Calculated properties

Formula & Symmetry & Method & Result \\
\hline
Ca-Zn-Al compound Ca$_2$Zn$_{15}$Al$_2$ & R$\bar{3}$m, no. 166 & DFT-r2SCAN & smallest zinc–zinc separation d$_{min}$ 2.55 angstrom; smallest aluminum–aluminum separation d$_{min}$ 2.60 angstrom; closest Ca–Al contact distance 3.13 angstrom \\
zirconium nickel silicide Zr$_3$Ni$_2$Si$_4$ & C2/m, no. 12 & DFT-r2SCAN & closest Ni–Si contact distance 2.22 angstrom; closest Zr–Si contact distance 2.73 angstrom \\
Fe-Rh-Ga compound FeRh$_6$Ga$_5$ & Cmmm, no. 65 & DFT-r2SCAN & closest Rh–Ga contact distance 2.57 angstrom; closest Fe–Rh contact distance 2.60 angstrom \\
rubidium cobalt palladium oxide Rb$_2$CoPdO$_4$ & Amm2, no. 38 & r²SCAN+U & closest Co–O contact distance 1.78 angstrom; closest Pd–O contact distance 2.00 angstrom; closest Rb–O contact distance 2.77 angstrom \\